Computed values

* baddeleyite (ZrO2), complex of Hf on the Zr site and Ti on the Zr site, charge -2, spin 1, about C1 symmetry, nucleus: O with 2 Zr at 1.98 to 2.08 Å and 1 Ti at 2.15 Å, 2.15 Å from the atom with the most spin: DFT-HSE06 isotropic ¹⁷O HFCC 1.35 MHz, ¹⁷O anisotropic hfi parameter (A∥ − a)/2 0.47 MHz, ¹⁷O C_Q 0.37 MHz, asymmetry parameter η 0.81, atomic spin population (Voronoi partitioning) 0.019 electrons, integrated p spin density inside the atomic PAW sphere -0.006 electrons
* the aqueous cleavage of the Si-O bond of Si(OSiH3)(CH3)2-OSiH3 (a cluster model of a low-k organosilicate) by F⁻, 3 further explicit waters, etchant at 1 mol/L, associative path: PBE0-D3(BJ)/SMD//B3LYP-D4 (remark: this method missed its lab check; the change with temperature is unreliable) log10 of the reaction rate per bond in 1/s from the Eyring equation at 80 °C with 1 M etchant -2.0